1. SiH2CH3 adsorbed on Cl-precovered (9.9 nm⁻²) Si-terminated CoSi2(111), 1.12 nm² cell: rev-vdW-DF2 (remark: the surface itself rearranges; the layer rearranges into a higher form than its reference, and a lower one may exist; an adsorbed state may be short-lived; the layer has a lower arrangement that the search missed; may include a further rebuilding of the surface) net atoms-in-molecules (AIM) charge of the adsorbate 0.28 e, ΔΦ_ads -0.32 eV, largest harmonic frequency of the adsorbed species 3071 cm-1
2. the aqueous reaction HF + Si(OH)3(SiH2SiH3) → SiF(OH)3 + Si2H6, undissociated molecules at 1 mol/L in pure water, no explicit solvent: r2SCAN-D4/SMD//B3LYP-D4 (remark: checked against only a few measurements; the continuum hydrates HF too weakly) ΔG of reaction (25 °C) -157.8 kJ mol⁻¹
3. Ni3Al [#221], phosphorus trapped by the nickel vacancy, P next to 8 Ni and 4 Al: DFT-r2SCAN (remark: run without spin, though r2SCAN would give the crystal moments; rough, from a coarse k-mesh) relaxation volume 0.5 Å³
4. amorphous HfO2 with 6.7 OH per nm², C atom (bonded to O and 3 C) of intact adsorbed tBuOH, coverage 0.84 per nm²: r2SCAN+rVV10 (remark: one small patch, and a learned potential made the glass) carbon–oxygen bond length 1.46 Å, carbon–carbon bond length 1.52 Å, vertical offset Δz from the highest non-H atom of the pre-adsorption surface -0.3 Å